## monoclinic gallium(III) oxide, gallium-site aluminum paired with a vacancy on the oxygen sublattice (Al_Ga–V_O)
r2SCAN meta-GGA results
remark: Al_Ga–v_O(+2) has rearranged away from the named sites
(+2/0) defect level above the top of the valence band: 1.89 eV

## yttrium copper sulfide YCuS2 (Pnma), yttrium-site magnesium (Mg_Y), growth conditions most conducive to defect formation
r2SCAN with HSE06 band edges results
remark: further charges may be stable
defect formation energy of the +1 charge state for E_F at the valence band edge: 1.86 eV
defect formation energy of the -1 charge state for E_F at the valence band edge: 1.43 eV

## C5H4N2O5Pb (P21/c), (011) surface, ending in HO over CN (out of C2H5ON2), CH5ON (out of C2H5ON2) and C, from the bulk band edges
r2SCAN+rVV10 results
E_vac − E_VBM: 6.42 eV

## scandium iron antimonide Sc6FeSb2 (P-62m), (10-10) face, Sc-terminated, with Sb beneath
r2SCAN meta-GGA results
surface formation energy: 1.06 J/m²